First-principles data

formula & space group & case & theory & remark & result \\
\hline
CsBaP & Pbcn & temperature: 300 & Boltzmann equation in PET-MAD, on a structure that the potential relaxed and DFT didn't & - & relative coherence contribution to the lattice thermal conductivity at room temperature (BTE, machine-learned potential) 21.77 %; relative contribution of four-phonon processes to the scattering of heat-carrying modes at room temperature, from the Boltzmann transport equation with a machine-learned potential 13.9 %; Λ$_{50}$ at room temperature (phonon BTE, MLIP) 8.5 nm; κ$_{ph}$(300 K) along a from Boltzmann transport with a machine-learned force field 0.49 W/(m·K); b-axis lattice thermal conductivity at room temperature (machine-learned interatomic potential, phonon BTE) 0.58 W/(m·K); c-axis lattice thermal conductivity at room temperature from the Boltzmann transport equation with a machine-learned potential 0.75 W/(m·K) \\
FeLa$_2$O$_6$Rh & P2$_1$/c, no. 14 & - & r2SCAN with the gap of HSE06, with independent particles & - & k$_{film}$(193 nm) 0.94; n$_{film}$(193 nm) 2.06 \\
Al$_4$Fe$_{16}$Ga$_4$MnV$_7$ & I4/mmm, no. 139 & - & DFT-r2SCAN & - & largest atom-resolved magnetic moment 2.70 μ_B; saturation magnetization 0.06 T; magnetic energy difference ΔE = E$_{other}$ − E$_{FM}$ (lowest-energy other order) 1 meV per magnetic atom \\
Ga$_2$MgTe$_2$ & I4$_1$/amd, no. 141 & - & r2SCAN+rVV10 & - & theoretical density 4.61 g/cm3; ΔE vs. competing phases 50 meV/atom; cohesive energy per atom 3.11 eV per atom \\
AgAlMg$_2$S$_4$ & I$\bar{4}$2m, no. 121 & - & DFT-r2SCAN & - & highest principal lattice thermal conductivity (LTC) at room temperature from an r2SCAN phonon BTE calculation 3.82 W/(m·K) \\
BeTe & P63/mmc & - & HSE06+D3 & - & V/N 18.0 Å³/atom \\
(1 0 0) N$_8$W$_2$Zr$_3$ surface & Cmce, no. 64 & - & DFT-r2SCAN & - & γ$_{surf}$ 1.61 J/m^2 \\
InGaAsP & I212121 & (012) surface & DFT-r2SCAN & - & γ$_{surf}$ 0.70 J/m^2 \\
Be$_2$MgS$_3$ & Imm2, no. 44 & - & DFT-HSE06 & - & total magnetic moment per atom 0.00 Bohr magnetons per atom \\
(0 1 0) AsI$_3$Zn$_3$ surface & Pmm2, no. 25 & differently terminated & r2SCAN+rVV10 & may be polar & γ$_{surf}$ 0.63 J/m^2 \\
(2 2 1) Cu3Au-type InMg$_3$ surface & - & - & DFT-r2SCAN & - & γ$_{surf}$ 0.67 J/m^2 \\
InPSeSi & P6$_3$mc, no. 186 & - & HSE06 with spin-orbit coupling where it matters, at 300 K & - & m*$_{DOS}$,e (HSE06) 2.27 m_e \\
PS$_2$Sc$_4$Si & I4/mmm, no. 139 & - & DFT-PBEsol & - & B$_0$ 101 GPa \\
(2 0 $\bar{3}$) As$_4$O$_{12}$Si$_3$ surface & C2, no. 5 & - & DFT-r2SCAN & - & γ$_{surf}$ 0.67 J/m^2 \\
BaInO & Pbcm, no. 57 & - & a learned potential, harmonic, on a structure that the potential relaxed and DFT didn't & - & lowest Γ-point optical phonon frequency from a machine-learned potential (negative if imaginary) 16 cm-1; highest zone-centre mode wavenumber from an ML force field neglecting LO/TO splitting 378 cm-1; minimum phonon frequency over cell-doubling q-points with a machine-learned interatomic potential (negative values denote imaginary frequencies) 12 cm-1; wavenumber of the largest imaginary mode from a machine-learned force field (written as negative, 0 if absent) 0 cm-1; highest phonon wavenumber calculated with a machine-learning force field 405 cm-1; MLIP-predicted mean phonon wavenumber 134 cm-1 \\
SrB2O3F2 & P31m & - & DFT-r2SCAN & - & V/N 9.8 Å³/atom \\
nitrogen trifluoride (NF$_3$) & P6$_3$mc, no. 186 & (10$\bar{1}$3) surface plane & r2SCAN+rVV10 & - & γ$_{surf}$ 0.09 J/m^2 \\
Ag$_8$AsSc & Cmcm, no. 63 & - & DFT-r2SCAN & - & V/N 17.8 Å³/atom \\
molybdenum trioxide (MoO$_3$) & I23, no. 197 & temperature: 300 & Boltzmann equation in r2SCAN & - & lattice thermal conductivity (κ$_{xx}$ + κ$_{yy}$ + κ$_{zz}$)/3 at room temperature (r2SCAN, BTE) 5.06 W/(m·K); 300 K lattice thermal conductivity (LTC) in the lowest-κ direction from r2SCAN Boltzmann transport calculations 5.06 W/(m·K); κ$_L$ anisotropy (max/min) at room temperature from the r²SCAN phonon BTE 1.00; average phonon broadening relative to mode frequency at room temperature from the BTE with the r2SCAN functional 1.79 %; off-diagonal share of the lattice thermal conductivity at room temperature from r2SCAN Boltzmann transport 10.65 % \\
Lu$_6$O$_{12}$Tc & R$\bar{3}$, no. 148 & - & DFT-HSE06 & - & computed E$_g$ 1.55 eV \\
BaMoO$_3$ & P4/mmm, no. 123 & - & r2SCAN+U & - & V/N 13.6 Å³/atom \\
B$_6$C$_6$Li$_5$ & P$\bar{3}$1m, no. 162 & - & DFT-r2SCAN & - & V/N 8.0 Å³/atom \\
stibnite Sb2S3 & Pnma & - & AMSET (on r2SCAN's bands) & - & electron mobility in the photodiode 30.7 cm²/Vs; μ$_h$ (photodiode) 10.7 cm²/Vs \\
ScSe$_2$Te$_2$Y & P$\bar{1}$, no. 2 & temperature: 300 & DFT-r2SCAN & - & c-axis lattice thermal conductivity at room temperature from the Boltzmann transport equation with r2SCAN 1.27 W/(m·K) \\
GeSn$_2$Te$_3$ & Pnma, no. 62 & - & DFT-HSE06 & - & computed min. direct gap 1.02 eV \\
CuP$_3$Si$_2$ & Cmc2$_1$, no. 36 & - & HSEsol & - & computed E$_g$ 1.38 eV \\
trirutile O$_6$Ta$_2$V & - & - & DFT-r2SCAN & - & lowest optical phonon frequency 47 cm-1 \\
AsIn$_6$P$_5$ & P31m, no. 157 & - & r2SCAN+rVV10 & - & B$_0$ 69 GPa \\
(21$\bar{3}$1) MgO$_4$SiZn surface & R3, no. 146 & - & DFT-r2SCAN & - & γ$_{surf}$ 1.19 J/m^2 \\
CoNi2Si6 & Cmcm & (130) surface, no spin & DFT-PBEsol & - & vacuum work function 4.92 eV \\
CdGeRb$_2$Te$_4$ & I$\bar{4}$2m, no. 121 & - & DFT-HSE06 & - & formation energy per atom -0.71 eV per atom \\
(2 0 3) AlFeN$_2$ surface & P$\bar{4}$m2, no. 115 & - & DFT-r2SCAN & may be polar & γ$_{surf}$ 2.34 J/m^2 \\